{"formula": "amorphous SiCN:H with a hydrogen content of 21 at.% (simulation cell Si46N32C26H28)", "case": "reaction Si-H + HF → Si-F + H2 of one molecule with one Si-H bond, at one 1.47 Å bond picked for a low transition state, with the attacked Si bonded to 1 H, 2 N and 1 C, and the leaving H to 1 Si", "xc": "r²SCAN+rVV10", "remark": "barely checked against measurements; the glass is a bond-switching model; other bonds change too; this glass's gap and easiest reactions may be those of defects; probably about 0.2 eV too low, to judge by coupled cluster on molecules; the highest of 3 saddles; the H passes by way of another atom; a higher saddle may lie on the way", "transition-state energy (relative to the free gas and the empty glass) [eV]": 0.46, "activation barrier (from the molecule's lowest state beside the bond) [eV]": 0.66}
{"formula": "W (110), bare", "case": "reaction [S]* + Ta(NtBu)(NMe2)3 → NMe2* + [S]Ta(NtBu)(NMe2)2* (Ta(NtBu)(NMe2)3 = (tert-butylimido)tris(dimethylamido)tantalum) at a full inhibitor layer of butanethiol (bound by BuSH → C4H9* + S* + ½ H2; 2.7 per nm²), 1.48 nm² cell", "xc": "rev-vdW-DF2//r²SCAN+rVV10", "remark": "not checked against measurements; from a constrained structure, not a true saddle", "transition-state energy (relative to the separated reactants) [eV]": 1.37, "activation barrier (from the adsorbed state) [eV]": 2.19}
{"formula": "O-covered TiN(111) (1 ML O in the sites the next N layer would occupy), 1/3 of the O carrying H", "case": "reaction O-[C5H13O2Si]* + MoO2Cl2 → O-MoO2Cl* + [C5H13O2Si]Cl at a full inhibitor layer of trimethoxy(propyl)silane (bound by Si(nPr)(OMe)3 + H* → SiC5H13O2* + CH4O; 1.8 per nm²), 1.62 nm² cell", "xc": "optB88-vdW//r²SCAN+rVV10", "remark": "not checked against measurements; a surface atom is drawn up, over an unknown barrier; from a constrained structure, not a true saddle; other bonds change too", "transition-state energy (relative to the separated reactants) [eV]": 0.19}
{"formula": "amorphous Al2O3 with 7.2 OH per nm²", "case": "reaction SiH4 → SiH3* + H*, 1.11 nm² cell", "xc": "r²SCAN+rVV10", "remark": "this method missed its lab check on barriers; one patch of a glass that a learned potential made; the slab has a lower form", "transition-state energy (relative to the separated reactants) [eV]": 0.50}
{"formula": "amorphous SiO2 film surface with an areal OH density of 4.1/nm²", "case": "reaction [C2H2N3]* + Hf(NMe2)4 → NMe2* + [C2H2N3]Hf(NMe2)3 (Hf(NMe2)4 = tetrakis(dimethylamido)hafnium) at a full inhibitor layer of 1,2,4-triazole (bound by triazole + OH* → C2H2N3* + H2O; 3.4 per nm²), less one molecule per cell,, 1.45 nm² cell", "xc": "optB88-vdW//r²SCAN+rVV10", "remark": "not checked against measurements; one patch of a glass that a learned potential made; the slab has a lower form", "transition-state energy (relative to the separated reactants) [eV]": -1.03, "activation barrier (from the adsorbed state) [eV]": 0.31, "reaction energy (from the separated reactants to the adsorbed products) [eV]": -2.19, "reaction energy (from the separated reactants to the separated products) [eV]": -0.75}
{"formula": "Ru (0001), bare", "case": "reaction Hf(NMe2)4 → C8H23HfN4* + H* (by C-H scission; Hf(NMe2)4 = tetrakis(dimethylamido)hafnium) at a full inhibitor layer of aniline (bound by aniline → C6H6N* + ½ H2; 1.9 per nm²), 1.57 nm² cell", "xc": "optB88-vdW//r²SCAN+rVV10", "remark": "not checked against measurements", "transition-state energy (relative to the separated reactants) [eV]": -0.69, "activation barrier (from the adsorbed state) [eV]": 0.50, "shift of the transition-state energy by the inhibitor (inhibited less uninhibited surface, each at its best site) [eV]": 2.03, "reaction energy (from the separated reactants to the adsorbed products) [eV]": -1.12}
{"formula": "amorphous Si3N4, surface groups: 4.3 NH2/nm² + 4.3 NH/nm²", "case": "reaction [C4H10N]H* + HfCp(NMe2)3 → [C4H10N]Hf(C5H5)(NMe2)2* + HNMe2 (HfCp(NMe2)3 = (cyclopentadienyl)tris(dimethylamido)hafnium) at a full inhibitor layer of butylamine (bound by BuNH2 → C4H11N*; 1.7 per nm²), less one molecule per cell,, 1.16 nm² cell", "xc": "HSE06-D3(BJ)//r²SCAN+rVV10", "remark": "not checked against measurements; its edge-sharing tetrahedra may be unusually reactive; one patch of a glass that a learned potential made; the slab has a lower form", "transition-state energy (relative to the separated reactants) [eV]": -0.53, "activation barrier (from the adsorbed state) [eV]": 0.74, "reaction energy (from the separated reactants to the adsorbed products) [eV]": -0.84, "reaction energy (from the separated reactants to the separated products) [eV]": -0.96}
{"formula": "clean, unfunctionalized surface of amorphous HfO2", "case": "reaction [C2H6N]* + MoO2Cl2 → Cl* + [C2H6N]MoO2Cl at a full inhibitor layer of (dimethylamino)trimethylsilane (bound by SiMe3(NMe2) → SiC3H9* + C2H6N*; 0.8 per nm²), 1.19 nm² cell", "xc": "optB88-vdW//r²SCAN+rVV10", "remark": "not checked against measurements; from a constrained structure, not a true saddle; one patch of a glass that a learned potential made", "transition-state energy (relative to the separated reactants) [eV]": -0.22, "activation barrier (from the adsorbed state) [eV]": 1.27}
{"formula": "Cu (111), bare", "case": "reaction Hf(NMe2)4 → C8H23HfN4* + H* (by C-H scission; Hf(NMe2)4 = tetrakis(dimethylamido)hafnium) at a full inhibitor layer of butylamine (bound by BuNH2 → C4H10N* + ½ H2; 6.1 per nm²), 1.48 nm² cell", "xc": "optB88-vdW//r²SCAN+rVV10", "remark": "not checked against measurements; a surface atom is drawn up, over an unknown barrier; from a constrained structure, not a true saddle", "transition-state energy (relative to the separated reactants) [eV]": 3.59, "activation barrier (from the adsorbed state) [eV]": 4.24}
{"formula": "amorphous SiOCN with 11 at.% H (Si40O40N18C10H14 model)", "case": "reaction Si-N + NH3 → Si-NH2 + H-N of one molecule with one Si-N bond, at one 1.77 Å bond picked as typical, with the attacked Si bonded to 1 O, 2 N and 1 C, and the leaving N to 3 Si at angles of 107° and 122° to the bond", "xc": "r²SCAN+rVV10", "remark": "barely checked against measurements; the glass is a bond-switching model; probably about 0.2 eV too low, to judge by coupled cluster on molecules; leaves out any barrier to the bond's final parting", "transition-state energy (relative to the free gas and the empty glass) [eV]": 3.53}
{"formula": "Mo (110), bare", "case": "reaction Mo(cht)(CO)3 → Mo(cht)(CO)2* + CO* (Mo(cht)(CO)3 = tricarbonyl(cycloheptatriene)molybdenum) at a full inhibitor layer of aniline (bound by aniline → C6H6N* + ½ H2; 2.6 per nm²), less one molecule per cell,, 1.54 nm² cell", "xc": "rev-vdW-DF2//r²SCAN+rVV10", "remark": "not checked against measurements; a spectator ligand has slipped on or left its metal; an unconfirmed saddle", "transition-state energy (relative to the separated reactants) [eV]": -3.61, "activation barrier (from the adsorbed state) [eV]": 1.10, "shift of the transition-state energy by the inhibitor (inhibited less uninhibited surface, each at its best site) [eV]": 1.33}
{"formula": "vitreous As2Se3", "case": "reaction As-Se + H2O → As-OH + H-Se of one molecule with one As-Se bond, at one 2.43 Å bond picked as typical, with the attacked As bonded to 3 Se, and the leaving Se to 2 As at an angle of 98° to the bond", "xc": "rev-vdW-DF2 on r²SCAN+rVV10 geometries", "remark": "barely checked against measurements; a learned potential made the glass; probably about 0.2 eV too low, to judge by coupled cluster on molecules", "transition-state energy (relative to the free gas and the empty glass) [eV]": 1.23, "activation barrier (from the molecule's lowest state beside the bond) [eV]": 1.51}
{"formula": "vitreous Si4O5N2", "case": "reaction Si-O + H2O → Si-OH + H-O of one molecule with one Si-O bond, mean over 3 typical bonds", "xc": "rev-vdW-DF2 on r²SCAN+rVV10 geometries", "remark": "barely checked against measurements; a learned potential made the glass; probably about 0.2 eV too low, to judge by coupled cluster on molecules; at some sites the attacked bond doesn't fully break; at some sites a higher saddle may lie on the way", "transition-state energy (relative to the free gas and the empty glass) [eV]": 1.61, "activation barrier (from the molecule's lowest state beside the bond) [eV]": 1.90}
{"formula": "OH-covered Cu2O(100) (5.6 bridging OH per nm²), a model for native Cu oxide", "case": "reaction O-[C4H12NSi]* + Ru(EtCp)2 → O-Ru(EtCp)* + [C4H12NSi]EtCp (Ru(EtCp)2 = bis(ethylcyclopentadienyl)ruthenium) at a full inhibitor layer of bis(dimethylamino)dimethylsilane (bound by SiMe2(NMe2)2 + H* → SiC4H12N* + C2H7N; 1.4 per nm²), less one molecule per cell,, 1.43 nm² cell", "xc": "r²SCAN+rVV10", "remark": "not checked against measurements; from a constrained structure, not a true saddle", "transition-state energy (relative to the separated reactants) [eV]": 3.45, "activation barrier (from the adsorbed state) [eV]": 4.73}
{"formula": "Si22C22O33H66 supercell representing low-k OSG (SiCOH) with one terminal methyl per Si", "case": "reaction Si-O + HF → Si-F + H-O of one molecule with one Si-O bond, at one 1.63 Å bond picked for a low transition state, with the attacked Si bonded to 3 O and 1 C, and the leaving O to 2 Si at an angle of 132° to the bond", "xc": "PBE0-D3(BJ) on r²SCAN+rVV10 geometries", "remark": "barely checked against measurements; the glass is a bond-switching model; probably about 0.2 eV too low, to judge by coupled cluster on molecules; the highest of 2 saddles; a higher saddle may lie on the way", "transition-state energy (relative to the free gas and the empty glass) [eV]": 0.70, "activation barrier (from the molecule's lowest state beside the bond) [eV]": 1.18}